With HSE, we obtain for a neutral tantalum vacancy (V_{Ta}) (next to 12 Co and 4 Ta) in Co8Ta3W (P3m1) (36-atom supercell, elemental reference states) (remark: doubtful: it includes the strain energy of another functional's geometry) a defect formation energy of -12.0 eV.